disordered RuO2 layer on Ru(0001), with 3.8 OH per nm² (a model of ruthenium's native oxide), pentakis(dimethylamido)tantalum adsorbed, 1.57 nm² supercell | r²SCAN+rVV10 (remark: one patch of a glass that a learned potential made) | shortest tantalum–oxygen distance, from the molecule to the surface: 2.10 Å | shortest nitrogen–ruthenium distance, from the molecule to the surface: 2.08 Å | shortest nitrogen–hydrogen distance, from the molecule to the surface: 1.73 Å | maximum Ta-N bond elongation upon adsorption: 19 % | net molecular charge in the adsorbed state (Bader partitioning): 0.55 e